According to r2SCAN+rVV10, C$_{14}$H$_{12}$N$_2$O$_8$ in P$\bar{1}$ has an E$_f$ of -0.49 eV atom⁻¹.
According to r²SCAN, Fe2 Mn1 Pt5 in Cmmm has a NN Mn–Pt separation of 2.65 angstrom and a NN Fe–Pt separation of 2.71 angstrom.
According to r²SCAN, Br1 I1 Li5 N1 in Imm2 has an E$_f$ of -1.02 eV atom⁻¹.
At the r²SCAN level, LiGaSnSe4 in I-4 shows a r2SCAN band gap without spin-orbit coupling of 2.14 eV.
According to r²SCAN, Ag1 Ga3 Y2 in Cm has a mean Bader effective charge Q$_B$ of Y of 1.61 e, a mean Bader effective charge Q$_B$ of Ag of -0.98 e and a mean Bader effective charge Q$_B$ of Ga of -0.74 e.
At the r²SCAN level, Pd1 Rh1 V2 in P4/mmm shows a spectral extent of optical hyperbolicity of 0.00 eV and an average interband contribution to Im(ε) in the 800–2500 nm range of 50.
According to r2SCAN+rVV10, Bi-II has an elastic tensor component C$_{11}$ of 69.1 GPa, an elastic tensor component C$_{12}$ of 27.7 GPa, an elastic tensor component C$_{13}$ of 23.5 GPa, an elastic tensor component C$_{22}$ of 84.8 GPa, an elastic tensor component C$_{23}$ of 28.5 GPa and an elastic tensor component C$_{33}$ of 84.1 GPa.
According to HSE06, K3Pu(BO3)2 in C2/m has a theoretical bandgap energy of 2.97 eV.
According to r²SCAN, Ba3PdCu in P21/m has an ε″ (interband, 3 eV) of 7.8 and an ε″ (interband, 5 eV) of 2.5.
At the r²SCAN level, Al7 Y3 Zn2 in R$\bar{3}$m shows a C$_{abs}$/V of a small sphere in water (400–700 nm) of 11 μm²/μm³ and a C$_{abs}$/V of a small sphere in water (700–1350 nm) of 3.2 μm²/μm³.
According to r²SCAN, Ga1 Rh4 Sb3 Sr2 in P$\bar{4}$m2 has a worst-axis ρ$_{0λ}$ of 27.0 ×10⁻¹⁶ Ω m².
At the r²SCAN level, VCoNiPt in Pmmm shows a CIE L* of 87, a color coordinate a* of 0.00, a CIELAB b* of 2 and a C* value in CIELAB color space of 2.
At the HSE06 level, NiGeAsO6 in P-31c shows a theoretical energy gap for one spin direction of 5.13 eV.
According to r²SCAN, Fe1 Pt2 V1 in P4/mmm has a NN Fe–Pt separation of 2.71 angstrom and a NN V–Pt separation of 2.71 angstrom.
At the r²SCAN level, Ga3 Ge2 La3 Pd1 in P$\bar{6}$2m shows a worst-axis ρ$_{0λ}$ of 30.7 ×10⁻¹⁶ Ω m².
At the r2SCAN+rVV10 level, Cs1 Mn1 S2 in C2/m shows a net magnetic moment μ of 0.00 Bohr magnetons per atom.
At the r2SCAN shifted to the HSE06 gap level, As1 F5 K2 O1 in I4mm shows a refractive index for 589 nm light polarised normal to the c axis of 1.45 and an index of refraction along c at a wavelength of 589 nm of 1.48.
According to r²SCAN, Cu$_2$Zn(SO$_3$)$_2$·2H$_2$O in P2$_1$/c has a hole effective mass m$_h$* at 7° from [100] of 7.2 m_0, an effective mass of holes in the b direction of 22 m_0 and a m* of holes at 7° from the normal to (001) of 47 m_0.
According to r2SCAN+rVV10, C8H6Br2Cl2CuN4 in P21/c has an unsigned quadrupole coupling constant (QCC) of Br of 195 MHz, a position of the highest-frequency peak in the bromine NQR spectrum of 99.8 MHz, a V$_{zz}$(Cl) of 35.2 ×10²¹ V/m², an asymmetry parameter η of the Cl EFG tensor of 0.16, an unsigned quadrupole coupling constant (QCC) of Cl of 69.4 MHz and a position of the highest-frequency peak in the chlorine NQR spectrum of 34.9 MHz.
According to r²SCAN, Ti2FePdPt2Al2 in P-4m2 has an E$_f$ of -0.86 eV atom⁻¹.
According to r²SCAN, Co1 Nd1 Si3 in I4mm has a R(450 nm) of 53 %, a R(550 nm) of 55 %, a R(633 nm) of 57 % and a R(650 nm) of 57 %.
According to r²SCAN, Ca1 In2 Y1 in P4/mmm has a V$_{zz}$(In) of -4.16 ×10²¹ V/m², an asymmetry parameter η of the In EFG tensor of 0.88, an unsigned quadrupole coupling constant (QCC) of In of 77.7 MHz and a position of the highest-frequency peak in the indium NQR spectrum of 12.1 MHz.
According to r2SCAN+U, As1 Ni1 O6 Sb1 in P$\bar{3}$1c has an energy offset ΔE to the next same-spin valence band of 0.12 eV.
According to r2SCAN+U, B1 O3 V1 in P2$_1$/m has a pressure coefficient of the band gap dE_g/dP of -6.4 meV/GPa, a theoretical volume deformation potential of the band gap a$_V$ of 1.09 eV, a theoretical direct band gap deformation potential ∂E$_g$,dir/∂ln V of 1.09 eV, a d(log moment)/d(log volume) of 0.25 and an inverse volume compressibility of 172 GPa.
At the r²SCAN level, Ag1 La4 Mg1 in P4/mmm shows an elastic tensor component C$_{11}$ of 55.0 GPa, an elastic tensor component C$_{12}$ of 20.2 GPa, an elastic tensor component C$_{13}$ of 26.1 GPa, an elastic tensor component C$_{33}$ of 38.4 GPa, an elastic tensor component C$_{44}$ of 29.0 GPa and an elastic tensor component C$_{66}$ of 22.7 GPa.
At the r²SCAN level, LaZn2 in Fd-3m shows an ε′(633 nm) of -13 and an imaginary part of the dielectric function at 633 nm of 29.
At the r²SCAN level, Mn9 Mo2 Zr1 in Cm shows a worst-axis ρ$_{0λ}$ of 43.9 ×10⁻¹⁶ Ω m² and a transport spin polarization of -19 %.
According to r2SCAN+rVV10, Ge2 Hg3 K2 Se8 in Aea2 has an E$_f$ of -0.60 eV atom⁻¹.
At the r2SCAN+rVV10 level, Cu(IO3)(OH) in Pnma shows a net magnetic moment μ of 0.00 Bohr magnetons per atom.
At the r²SCAN level, C3 Nb4 Si1 in P6$_3$/mmc shows an E$_f$ of -0.61 eV atom⁻¹.
According to r²SCAN, Co2 Pt1 V2 in P4/mbm has an elastic tensor component C$_{11}$ of 406 GPa, an elastic tensor component C$_{12}$ of 185 GPa, an elastic tensor component C$_{13}$ of 142 GPa, an elastic tensor component C$_{33}$ of 382 GPa, an elastic tensor component C$_{44}$ of 111 GPa and an elastic tensor component C$_{66}$ of 121 GPa.
At the r²SCAN level, Mg1 O8 S2 Sn1 in C2/m shows a V$_{zz}$(Mg) of -0.99 ×10²¹ V/m², an asymmetry parameter η of the Mg EFG tensor of 0.05, an unsigned quadrupole coupling constant (QCC) of Mg of 4.75 MHz, a position of the highest-frequency peak in the magnesium NQR spectrum of 1.42 MHz, a V$_{zz}$(Sn) of -6.72 ×10²¹ V/m² and an asymmetry parameter η of the Sn EFG tensor of 0.12.